DFT results

With RPA@r2SCAN, we obtain for rhombohedral KSbTe2 in R3m (remark: doubtful: it includes the strain energy of another functional's geometry) a formation energy of -0.6 eV per atom.

Calculations on orthorhombic MoWIr2Co4 in Amm2 with vdW-DF-cx (remark: doubtful: it includes the strain energy of another functional's geometry) yield a formation energy of -0.2 eV per atom.